Computed values

Compound; Symmetry; Method; Computed excess of the least direct gap over the band gap by DD-RSH-CAM [eV]
β-K₂CO₃; C2/c; DD-RSH-CAM; 0.00